Computed values

| crystal | space group | case | functional | remark | result | measured |
|---|---|---|---|---|---|---|
| TiRh4Zn2Ge | P4/mmm | P4/mmm order with 100% unlike pairs | SevenNet-l3i5 (machine-learned potential) | - | cell volume per atom 14.0 Å^3/atom | - |
| V3Te | I-42m | - | PET-OMAD-S (machine-learned potential) | - | GH 52.22 GPa; Young's modulus (Voigt–Reuss–Hill average) 141.5 GPa; elastic stiffness constant C11 231.2 GPa; elastic stiffness constant C12 137.5 GPa; elastic stiffness constant C13 125.8 GPa; elastic stiffness constant C33 220.9 GPa | - |
| Hf4MoCN4 | I4mm | - | MACE-MPA-0 (machine-learned potential) | without LO-TO splitting | top zone-centre optical mode 522 1/cm | - |
| LiRa2ReO6 | Fm-3m | - | GGA-PBEsol | - | heat of formation -2.37 eV/atom | - |
| SiSSe | P21/c | +1% uniaxial strain along [001] | HSE06+D3 | - | computed band-gap energy 3.86 eV | - |
| MgO | Fm-3m | - | DFT-LDA | - | GH 135.9 GPa; Young's modulus (Voigt–Reuss–Hill average) 322.9 GPa; elastic stiffness constant C11 325.5 GPa; elastic stiffness constant C12 96.34 GPa; elastic stiffness constant C44 152.2 GPa | shear modulus 130.3 GPa (periclase, 298 K, isotropic average), Young's modulus 320 GPa (cubic), C11 289.2 GPa (single crystal, 298 K), C12 95 GPa (cubic, single crystal, 298 K), C44 148 GPa (single crystal, 293 K, ultrasonic) |
| SnTiSe4 | P-42c | - | DFT-LDA | - | computed band-gap energy 0.00 eV | - |
| C6H6S4 | P21 | - | rVV10 | - | heat of formation 0.02 eV/atom | - |
| SnW3Se8 | Imm2 | - | rev-vdW-DF2 | - | cell volume per atom 22.2 Å^3/atom | - |
| TiS2 (titanium disulfide) | P63/mmc | - | DFT-LDA | - | reflectivity at 589 nm 27.40 %; index of refraction at 589 nm 2.891; imaginary part of the refractive index at 589 nm 0.888; index of refraction at 193 nm 1.374; imaginary part of the refractive index at 193 nm 1.817 | TiS2 (P-3m1): refractive index 3.7 |
| Nb3Mo2CrC2N4 | Cm | - | GGA-PBEsol | - | mean density of states in a window of roughly ±0.4 eV centred on EF 0.363 states/eV per atom | - |
| Hf3Zr3RuBi2 | P-62m | - | GGA-PBEsol | - | computed band-gap energy 0.00 eV | - |